DFT results

According to r2SCAN meta-GGA, TiNi4Be8 in I4/mmm has a calculated energy gap of 0.0 eV.